1. gaseous SbH3, name: antimony trihydride: binary-encounter-Bethe (BEB) theory on G0W0 levels//ωB97X-D3(BJ) (remark: not checked against measurements) k_iz (Maxwellian, T_e = 2 eV) 2.8e-16 m³/s, k_iz (Maxwellian, T_e = 3 eV) 2.1e-15 m³/s, k_iz (Maxwellian, T_e = 5 eV) 1.2e-14 m³/s, k_iz (Maxwellian, T_e = 10 eV) 5.6e-14 m³/s
2. gaseous In(dmp), name: (3-dimethylaminopropyl)indium: binary-encounter-Bethe (BEB) theory on G0W0 levels//ωB97X-D3(BJ) (remark: not checked against measurements) k_iz (Maxwellian, T_e = 2 eV) 1.8e-15 m³/s, k_iz (Maxwellian, T_e = 3 eV) 9e-15 m³/s, k_iz (Maxwellian, T_e = 5 eV) 4.1e-14 m³/s, k_iz (Maxwellian, T_e = 10 eV) 1.8e-13 m³/s
3. gaseous Sn(dmae)2, name: bis(2-dimethylaminoethoxo)tin: binary-encounter-Bethe (BEB) theory on Hartree-Fock orbitals with an ωB97M-V threshold (remark: not checked against measurements) k_iz (Maxwellian, T_e = 2 eV) 1.2e-15 m³/s, k_iz (Maxwellian, T_e = 3 eV) 7.4e-15 m³/s, k_iz (Maxwellian, T_e = 5 eV) 4.2e-14 m³/s, k_iz (Maxwellian, T_e = 10 eV) 2.1e-13 m³/s
4. gaseous RhCl2, name: rhodium dichloride: binary-encounter-Bethe (BEB) theory on Hartree-Fock orbitals with an ωB97M-V threshold (remark: not checked against measurements) k_iz (Maxwellian, T_e = 2 eV) 1.8e-16 m³/s
5. gaseous BN, name: boron mononitride: binary-encounter-Bethe (BEB) theory on G0W0 levels//ωB97X-D3(BJ) (remark: not checked against measurements) k_iz (Maxwellian, T_e = 2 eV) 5.6e-17 m³/s, k_iz (Maxwellian, T_e = 3 eV) 5.9e-16 m³/s, k_iz (Maxwellian, T_e = 5 eV) 4.5e-15 m³/s, k_iz (Maxwellian, T_e = 10 eV) 2.5e-14 m³/s
6. gaseous IrCp(CO)(CNMe), name: carbonyl(cyclopentadienyl)(methyl isocyanide)iridium: binary-encounter-Bethe (BEB) theory on G0W0 levels//ωB97X-D3(BJ) (remark: not checked against measurements) k_iz (Maxwellian, T_e = 2 eV) 2.1e-15 m³/s, k_iz (Maxwellian, T_e = 3 eV) 1.1e-14 m³/s, k_iz (Maxwellian, T_e = 5 eV) 5.4e-14 m³/s, k_iz (Maxwellian, T_e = 10 eV) 2.3e-13 m³/s
7. gaseous MnI2, name: manganese diiodide: binary-encounter-Bethe (BEB) theory on G0W0 levels//ωB97X-D3(BJ) (remark: not checked against measurements) k_iz (Maxwellian, T_e = 2 eV) 7.8e-16 m³/s, k_iz (Maxwellian, T_e = 3 eV) 5.6e-15 m³/s, k_iz (Maxwellian, T_e = 5 eV) 3.1e-14 m³/s, k_iz (Maxwellian, T_e = 10 eV) 1.3e-13 m³/s
8. gaseous SrO, name: strontium monoxide: binary-encounter-Bethe (BEB) theory on G0W0 levels//ωB97X-D3(BJ) (remark: not checked against measurements) k_iz (Maxwellian, T_e = 2 eV) 3.6e-15 m³/s, k_iz (Maxwellian, T_e = 3 eV) 1.4e-14 m³/s, k_iz (Maxwellian, T_e = 5 eV) 4.4e-14 m³/s, k_iz (Maxwellian, T_e = 10 eV) 1.3e-13 m³/s